Task: estimate the transition-state theory on optB88-vdW//r2SCAN+rVV10 (no better than guessing on published processes) result for the initial uptake of bis(2,4-dimethylpentadienyl)ruthenium after the inhibitor acetylacetone (enol) (100 Pa; a layer with a one-molecule gap in each cell wherever it stays) on bare Ru(0001) versus amorphous SiO2 with 4.1 OH per nm² (precursor at 10 Pa) (remark: r2SCAN+rVV10 missed its lab check on sticking probabilities; first steps on ideal surfaces, not a film's selectivity; one patch of a glass that a learned potential made; the limits are for a further step that takes 1 s or no time; the slab has a lower form; this approach missed its lab check on selectivity; uptake on Ru(0001) may be too high; uptake on SiO2 is rough).
Answer: lower bound on log10(r$_{uptake}$ on Ru(0001) / r$_{uptake}$ on SiO$_2$) at 150 °C -1.8 and upper limit of log10(R_Ru(0001)/R_SiO$_2$) for uptake at 150 °C 4.1